{"formula": "tetragonal ordered Mg₀.₂Cd₀.₄Zn₀.₄O", "sg": "I4̄m2", "case": "+1.6% (001) biaxial strain", "xc": "r2SCAN meta-GGA", "ε_zz (z normal to the (001) plane) [%]": -2.594}
{"formula": "LaBiS", "sg": "P4/nmm", "case": "-1.6% biaxial strain in the (001) plane", "xc": "r2SCAN meta-GGA", "ε_zz (z normal to the (001) plane) [%]": 0.606}
{"formula": "tetragonal Fe₄NiPd₃", "sg": "I4/mmm", "case": "-0.8% (001) biaxial strain", "xc": "GGA-PBEsol", "ε_zz (z normal to the (001) plane) [%]": 0.835}
{"formula": "tetragonal N₄TaZr₄", "sg": "I4/m", "case": "+3% (001) biaxial strain", "xc": "r2SCAN meta-GGA", "ε_zz (z normal to the (001) plane) [%]": -1.414}
{"formula": "tetragonal Ba₂IrO₄", "sg": "I4/mmm", "case": "+2% (001) biaxial strain", "xc": "r2SCAN meta-GGA", "ε_zz (z normal to the (001) plane) [%]": -1.186}
{"formula": "tetragonal Al₅Co₄Ta", "sg": "P4/mmm", "case": "+0.5% (001) biaxial strain", "xc": "r2SCAN meta-GGA", "ε_zz (z normal to the (001) plane) [%]": -0.420}
{"formula": "tetragonal plutonium diselenide", "sg": "P4/nmm", "case": "+0.5% (001) biaxial strain", "xc": "GGA-PBEsol", "ε_zz (z normal to the (001) plane) [%]": -0.330}
{"formula": "CaMn2P2", "sg": "I4/mmm", "case": "+0.5% biaxial strain in the (001) plane", "xc": "GGA-PBEsol", "ε_zz (z normal to the (001) plane) [%]": -0.543}
{"formula": "tetragonal In₂Pt₅Sc", "sg": "I4/mmm", "case": "-0.75% (001) biaxial strain", "xc": "r2SCAN meta-GGA", "ε_zz (z normal to the (001) plane) [%]": 0.929}
{"formula": "tetragonal Br₆K₂LiSc", "sg": "I4/m", "case": "+1.5% (001) biaxial strain", "xc": "HSE06 hybrid DFT", "ε_zz (z normal to the (001) plane) [%]": -1.556}
{"formula": "C38-type manganese aluminum germanide", "case": "-1.5% (001) biaxial strain", "xc": "GGA-PBEsol", "ε_zz (z normal to the (001) plane) [%]": 0.933}
{"formula": "zircon-type lutetium orthovanadate", "case": "-3% (001) biaxial strain", "xc": "HSE06 hybrid DFT", "ε_zz (z normal to the (001) plane) [%]": 1.985}
{"formula": "LiCd2InSe4", "sg": "I-42m", "case": "+3% biaxial strain in the (001) plane", "xc": "HSE06 hybrid DFT", "ε_zz (z normal to the (001) plane) [%]": -3.958}
{"formula": "NbO2", "sg": "I41/amd", "case": "-1.5% biaxial strain in the (001) plane", "xc": "r2SCAN meta-GGA", "ε_zz (z normal to the (001) plane) [%]": 0.510}
{"formula": "triclinic O₁₁Sb₄Ta₂", "sg": "P1̄", "case": "-1.5% (001) biaxial strain", "xc": "r2SCAN meta-GGA", "ε_zz (z normal to the (001) plane) [%]": 0.792}
{"formula": "tetragonal ordered Ge₀.₉Sn₀.₁", "sg": "I4̄", "case": "-1.6% (001) biaxial strain", "xc": "r2SCAN meta-GGA", "ε_zz (z normal to the (001) plane) [%]": 1.125}